According to PBE0-D3(BJ)/SMD//B3LYP-D4, the aqueous reaction of H$_3$PO$_4$ with Si(NH$_2$)$_2$(OH)–NHSiH$_3$ (a molecular model of silicon nitride) to cleave the Si–N linkage (4 additional explicit H₂O, etchant at 1 mol L⁻¹, associative reaction path) (remark: this method missed its lab check) has a G(INT4, adduct) − G(separated reactants) at 25 °C of -44.6 kJ mol⁻¹, a Gibbs energy at 25 °C of transition state 5 (2 hydrogen transfers) with respect to the infinitely separated reactants of -34.8 kJ mol⁻¹, a ΔG(INT5, adduct) at 25 °C relative to separated reactants of -76.6 kJ mol⁻¹, a Gibbs free energy of TS6 (Si-N bond cleavage) relative to the separated reactants at 25 °C of -49.5 kJ mol⁻¹ and a Gibbs energy ΔG of the post-reactive complex relative to the reactants at infinite separation (25 °C) of -101.6 kJ mol⁻¹.

According to ωB97M-V/SMD//B3LYP-D4, Si-N bond breaking by aqueous NH$_4$⁺/HF$_2$⁻ etchant in the Si nitride model cluster SiF$_3$-NHSiH$_3$ (explicit solvation by 3 extra waters, 1 molar etchant in preassociated form, associative channel) (remark: this method missed its lab check) has a G(INT4, adduct) − G(separated reactants) at 25 °C of -55.3 kJ mol⁻¹ and a Gibbs energy at 25 °C of the fifth transition state, in which the silicon–nitrogen bond breaks, measured from the separate reactants of -21.8 kJ mol⁻¹.